We ran PET-OMat-S (machine-learned potential) on ZnHg2S2Se (11-20) (P3m1) (8.3 Å film) and found that its surface energy is 0.1 J/m². We ran DFT (PBE) on ordered Ga0.5Al0.5As0.5Sb0.5 (11-20) (R3m) (6.3 Å film) and found that its mean distance to the nearest neighbour is 2.530 Å, its distance between the film's outermost nuclei is 4.952 Å and its shortest distance between two atoms is 2.463 Å.